rVV10 gives a substitutional indium impurity at the titanium site (In_Ti) (site 1 of 2) in niobium titanium tin sulfide (NbTi2SnS8) (C2) (1/8 substitution) a substitution energy of 2.91 eV.
DFT-LDA gives a substitutional mercury impurity at the indium site (Hg_In) in delafossite InAgO2 (R-3m) (1/7 substitution) (remark: doubtful: it includes the strain energy of another functional's geometry) a substitution energy of 4.20 eV.
PET-OMat-S (machine-learned potential) gives a substitutional hafnium impurity at the tantalum site (Hf_Ta) in TaVRh6 intermetallic (P4/mmm) (1/4 substitution) a substitution energy of -0.64 eV.
PET-OMat-S (machine-learned potential) predicts that a substitutional platinum impurity at the niobium site (Pt_Nb) in 2H-NbSe2 (1/8 substitution) (remark: doubtful: it includes the strain energy of another functional's geometry) has a substitution energy of 2.05 eV.
HSE06 hybrid DFT gives a substitutional tantalum impurity at the lanthanum site (Ta_La) (site 1 of 2) in bixbyite La2O3 (1/16 substitution) (remark: doubtful: it includes the strain energy of another functional's geometry) a substitution energy of 4.42 eV.
r2SCAN+D4 predicts that Sb substituting for Te (next to 2 Cd and 2 Mg) in MgCd2STe2 (Cm) (1 in 12) (remark: doubtful) has a substitution energy of 2.20 eV.
SevenNet-0 (machine-learned potential) gives a substitutional tellurium impurity at the boron site (Te_B) in yttrium boride (YB6) (Pm-3m) (1/24 substitution) a substitution energy of 2.56 eV.
MACE-MPA-0 (machine-learned potential) gives a substitutional germanium impurity at the tin site (Ge_Sn) in palladium tin phosphide (Pd5SnP) (P4/mmm) (1/4 substitution) a substitution energy of 0.62 eV.
optB88-vdW predicts that a substitutional zirconium impurity at the hafnium site (Zr_Hf) in Hf2CSn (R-3m) (1/14 substitution) (remark: doubtful: it includes the strain energy of another functional's geometry) has a substitution energy of -0.11 eV.
r2SCAN+D3(BJ) predicts that a substitutional chlorine impurity at the tellurium site (Cl_Te) in tetradymite-type Sb2SeTe2 (R-3m) (1/14 substitution) (remark: doubtful) has a substitution energy of -0.34 eV.
GGA-PBEsol gives a substitutional cobalt atom (Co_B) (7-fold site) in α-B (R-3m) (1/48 substitution) a substitution energy of 1.14 eV.
r2SCAN meta-GGA predicts that a substitutional germanium impurity at the thallium site (Ge_Tl) in calcium thallium oxide (CaTl2O4) (Cmcm) (1/12 substitution) has a substitution energy of -2.30 eV.
MACE-MPA-0 (machine-learned potential) predicts that a substitutional zinc impurity at the manganese site (Zn_Mn) in yttrium manganese germanide (YMnGe) (Pnma) (1/8 substitution) has a substitution energy of -0.26 eV.
r2SCAN meta-GGA predicts that a substitutional silicon impurity at the titanium site (Si_Ti) in hafnium titanium nitride (HfTi2N) (Cmmm) (1/18 substitution) has a substitution energy of 1.79 eV.
PET-OMAD-S (machine-learned potential) gives a substitutional selenium impurity at the phosphorus site (Se_P) (3-fold site) in rhodium nickel phosphide (RhNiP) (P31m) (1/9 substitution) a substitution energy of 1.50 eV.
GGA-PBEsol predicts that a substitutional zinc impurity at the aluminum site (Zn_Al) in tantalum aluminum carbide (Ta3Al2C) (P4_132) (1/8 substitution) has a substitution energy of 0.20 eV.
r2SCAN+D3(BJ)-ATM gives a substitutional chlorine impurity at the tellurium site (Cl_Te) in zinc-blende BeTe (1/27 substitution) (remark: doubtful) a substitution energy of 1.31 eV.
r2SCAN+D3(BJ)-ATM gives a substitutional tellurium impurity at the selenium site (Te_Se) (next to 2 Ba, 1 Ca and 3 Sr) in barium strontium calcium selenide (BaSr2CaSe4) (P2/m) (1/16 substitution) a substitution energy of 0.93 eV.
PET-MAD-S 1.6 (machine-learned potential) gives Li substituting for Pd in LaRhPdGa2 (I-4m2) (1 in 5) a substitution energy of 0.91 eV.
GGA-PBEsol predicts that a substitutional gold impurity at the zinc site (Au_Zn) in Ca2Zn3Al intermetallic (P6_3/mmc) (1/18 substitution) has a substitution energy of -1.01 eV.
optPBE-vdW predicts that a substitutional cadmium impurity at the magnesium site (Cd_Mg) (site 2 of 3) in SrMg9Y2 intermetallic (C2/m) (1/27 substitution) (remark: doubtful: it includes the strain energy of another functional's geometry) has a substitution energy of -0.46 eV.
HSE06 hybrid DFT gives Sn substituting for W in hP12-WB2 (P63/mmc) (1 in 16) a substitution energy of 5.68 eV.
HSE06 hybrid DFT gives a substitutional mercury impurity at the bismuth site (Hg_Bi) (site 1 of 2) in GeBi4Te7 (P-3m1) (1/12 substitution) (remark: doubtful: it includes the strain energy of another functional's geometry) a substitution energy of 0.83 eV.
HSE06 hybrid DFT predicts that a substitutional indium impurity at the zinc site (In_Zn) in PdCuZnAl intermetallic (P4mm) (1/8 substitution) (remark: doubtful) has a substitution energy of 0.27 eV.